Computed values

Task: estimate the r²SCAN result for Ta2VOs(331) surface (Fm-3m).
Answer: workfunction 4.23 eV

Task: estimate the r²SCAN result for ZrTa3C4(101) surface (C2/m).
Answer: surface formation energy 1.75 J/m2

Task: estimate the r²SCAN result for Ti2NbO6 (P42/mnm).
Answer: maximum local magnetic moment 0.27 μB, saturation magnetization 0.12 T, absolute value of the spin polarization at E_F 90 % and FM stabilisation energy against the most favourable competing order 12 meV per magnetic atom

Task: estimate the r2SCAN+rVV10 result for Ti2GeO6 (Ibam).
Answer: enthalpy of formation -2.72 eV/atom

Q: What does HSE06 give for NdGa3(BO3)4 (R32)?
A: The D_calc is 4.99 g/cm3 and the formation energy ΔE_cp relative to the most competing phases is 17 meV per atom.

Task: estimate the PBEsol result for the (100) surface of cubic perovskite BaMoO3 (Pm-3m).
Answer: surface formation energy 1.27 J/m2

Task: estimate the r²SCAN result for ZnMn2S4 (Fd-3m).
Answer: G-modulus 16 GPa and modulus of elasticity in tension 45 GPa

Task: estimate the r2SCAN+rVV10 result for Cu2MgSiTe3S (Cm).
Answer: magnetization M 0.00 Bohr magnetons per atom

Q: What does an optimally tuned hybrid (PBE-based) give for AgMgCl3 (R-3)?
A: The optimally tuned short-range exact-exchange fraction is 41.1 % and the Wannier spread Ω of the orbital used for tuning is 0.73 Å².

Q: What does r2SCAN+rVV10 give for Zn4SeS3 (P-43m)?
A: The V/N is 20.1 Å³ per atom.

Q: What does r2SCAN+rVV10 give for Mg2CdZn2S5 (I-4m2)?
A: The enthalpy of formation is -1.19 eV/atom.

Q: What does r2SCAN+rVV10 give for Ca11Cu4In9 (Cmmm)?
A: The bulk modulus B_0 is 43 GPa.

Task: estimate the optB86b-vdW result for Pt17WO36 (P-3m1) (remark: the magnetic order is undecided).
Answer: magnetization M 0.04 Bohr magnetons per atom

Task: estimate the r²SCAN result for SrBrCl (Pnma).
Answer: bulk modulus B_0 38 GPa

Task: estimate the r²SCAN result for Y2Si3 (Imm2).
Answer: average vacancy-set energy 0.72 eV

Q: What does r²SCAN give for Mo2SbS2 (P21/m)?
A: The bulk modulus B_0 is 86 GPa.